crystal	symmetry	system	observed	theory	remark	result
Ba2Pd4SbBi3	C222, no. 21	-	-	DFT-PBEsol	-	density of states within about 0.4 eV of the Fermi level 0.521 states/eV per atom
RaCdSbF	P4/nmm, no. 129	Se_Sb defect, 1 out of 8	-	DFT-PBEsol	doubtful	substitution energy -0.73 eV
VTe5	Cmcm, no. 63	2D form, 1-layer	-	rVV10	-	density of states within about 0.2 eV of the Fermi level 0.211 states/eV per atom; largest spin moment on one atom 1.244 μB
VB (vanadium monoboride)	P21/m, no. 11	-	VB (Cmcm): density = 5.6 g/cm³	DFT-r2SCAN	-	lattice constant a 3.033 Å; lattice constant b 2.960 Å; lattice constant c 4.283 Å; density 5.703 g/cm³; mean distance to the nearest neighbour 2.007 Å; mean distance from V to its 7 nearest neighbours 2.251 Å
ordered Sn0.5Ge0.5Si2N4	Pm, no. 6	-	-	PBEsol+D3	-	hole mass (harmonic mean over directions) 1.278 m_e; energy of mixing from GeSi2N4 and SnSi2N4 in the P21/m structure 22.55 meV/atom
Ni3AgSn2Bi	Cm, no. 8	(010) slab, d_slab = 8.3 Å	-	DFT (LDA)	-	density of states within about 0.2 eV of the Fermi level 0.653 states/eV per atom
Mn5Fe2	C2/c	(001) surface, 6.2 Å film	-	PBEsol+DMFT	-	largest lasting moment of a d shell in the paramagnet 3.286 μB; largest instantaneous moment of a d shell 3.515 μB
ZnAl	P4/nmm, no. 129	-	-	DFT-PBEsol	doubtful	density of states within about 0.2 eV of the Fermi level 0.328 states/eV per atom; mean Fermi velocity 10.89 10⁵ m/s
hexagonal LaH3O3	P63/m	(0001) surface, 7.6 Å film	-	DFT-PBEsol	-	ionization energy 5.87 eV
FePt2Ni	I-4m2, no. 119	(100) slab, d_slab = 5.6 Å	-	EAM (force field)	-	surface energy 2.53 J/m2
Mg6RhAg2	P-3m1	(10-10) surface, 8.0 Å film	-	WC	doubtful: it includes the strain energy of another functional's geometry	surface energy 0.98 J/m2
InGa4Bi	F-43m, no. 216	-	-	MACE-MPA-0 (machine-learned potential)	-	formation energy 0.05 eV/atom
Pb4SnS4Te	R3m, no. 160	(11-20) slab, d_slab = 8.5 Å	-	rSCAN	-	ionization energy 4.58 eV
Ga3Al4As7	I-4m2, no. 119	Hg_Ga defect (site 1 of 2), 1 out of 6	-	DFT-r2SCAN	-	lattice constant a 4.010 Å; lattice constant c 40.34 Å; mean distance from the doped site to its 4 nearest neighbours 2.616 Å; change in volume per atom 1.475 %
Y3GeTe2	P-3m1, no. 164	-	-	PET-OMAD-S (machine-learned potential)	-	elastic constant C44 54.01 GPa; Poisson's ratio (Hill average) 0.271; longitudinal speed of sound in a polycrystal 4.258 km/s; transverse speed of sound in a polycrystal 2.388 km/s; elastic Debye temperature 263.7 K
NaSbS2 (sodium antimony disulfide)	-	thin (001)-oriented layer, around 11 angstroms thick, outermost sodium swapped out for thallium	-	optB88-vdW	-	electron affinity 3.97 eV